Calculated properties

Compound & System & Method & Density of states within about 0.4 eV of the Fermi energy [states/eV per atom] & Degree of spin polarisation around E_F [%] & Total magnetic moment per cell [μ_B] & Maximum spin magnetic moment on a single atom [μ_B] \\
\hline
L12 Ni₃Al & v_Al (q = 0) defect, 32 atoms/cell & DFT-r2SCAN & 0.723 & -50.54 & 8.425 & 0.441 \\